{"formula": "gaseous Ti(NH2)2(NMe2)", "case": "name: diamido(dimethylamido)titanium", "xc": "binary-encounter-Bethe (BEB) theory on G0W0 levels//ωB97X-D3(BJ)", "remark": "not checked against measurements", "peak total electron-impact ionization cross section [Å²]": 19.1, "electron energy at the peak of the ionization cross section [eV]": 74}
{"formula": "NbN", "sg": "P-6m2", "case": "substitutional Cd impurity at the Nb site", "xc": "optB86b-vdW on r2SCAN geometries", "remark": "not checked against measurements; a structure wasn't relaxed in its final electronic state", "solution energy (against bulk Cd and bulk Nb) [eV]": 5.17}
{"formula": "Ru(0001)-(1×1)-H with H in all fcc hollows", "case": "C atom (bonded to 3 H and N) of intact adsorbed MeNH2, adsorbate coverage of 0.99 per nm²", "xc": "r2SCAN+rVV10", "bond length C-H [Å]": 1.09, "bond length C-N [Å]": 1.47, "height above the adsorbate-free surface's top heavy atom [Å]": 3.3}
{"formula": "bare Cu(100) surface", "case": "surface Cu atom (bonded to H and 8 Cu; level with the adsorbate-free surface's top heavy atom; one of 3 alike) beside reacted HCl (split into Cl (on Cu) and H (on Cu)), adsorbate coverage of 0.99 per nm²", "xc": "PBEsol ΔSCF on r2SCAN+rVV10 geometries", "remark": "other products may be lower", "core-level Cu 2p3/2 binding energy (from the Fermi level, calibrated to one measured line) [eV]": 932.60, "core-level Cu 2p3/2 binding-energy shift (relative to the substrate's own line) [eV]": -0.21}
{"formula": "amorphous In-Ga-Zn oxide (In:Ga:Zn = 2:1:2)", "case": "28 Zn atoms, defect-free, quenched sample 7", "xc": "DFT (r2SCAN)", "remark": "not checked against measurements; a learned potential made the glass", "mean initial-state Zn 1s binding-energy shift (of the 23 bonded to 4 O, relative to the mean of all) [eV]": 0.03, "mean initial-state Zn 1s binding-energy shift (of the 5 bonded to 5 O, relative to the mean of all) [eV]": -0.15}
{"formula": "PtAl2", "sg": "Fm-3m", "case": "freestanding [100]-oriented nanowire, 0.94 nm in diameter,, wire stoichiometry Al16Pt8, 24 atoms in the 1D unit cell, temperature 300 K, axial current flow", "xc": "PBEsol + non-self-consistent spin-orbit coupling on rescaled r2SCAN geometries", "remark": "not checked against measurements", "ballistic conductance [G₀]": 5.03, "ballistic conductance per cross-sectional area [×10¹⁵ S/m²]": 0.561, "ratio to the bulk's ballistic conductance per area": 0.645, "ratio to the bulk's conductivity (at the same constant relaxation time)": 0.334}
{"formula": "surface step N2H4* + Cl* → NH2NH* + HCl* on an Rh(211) slab carrying 5.6 preadsorbed Cl atoms per nm²", "case": "in-plane cell area 1.07 nm²", "xc": "r2SCAN+rVV10//rev-vdW-DF2", "remark": "the same calculation in rev-vdW-DF2 missed its lab check on clean surfaces' barriers; the slab's lower magnetic state isn't used", "activation barrier from the separately adsorbed reactants [eV]": 1.67, "reverse activation barrier from the separately adsorbed products [eV]": 0.88, "energy of the transition state less that on the clean surface, both relative to the gas [eV]": 0.70}
{"formula": "clean (-111) face of ZrO2 in the monoclinic phase", "case": "surface Zr atom (bonded to 6 O, and to Cl of the adsorbate; 1.3 Å below the adsorbate-free surface's top heavy atom; one of 4 alike) beside reacted GeCl4 (split into Cl3Ge (on O and Zr) and Cl (on Zr)), adsorbate coverage of 0.75 per nm²", "xc": "r2SCAN+rVV10", "remark": "other products may be lower", "shortest bond length Zr-O [Å]": 2.05, "longest bond length Zr-O [Å]": 2.22, "bond length Zr-Cl (to the adsorbate) [Å]": 2.63}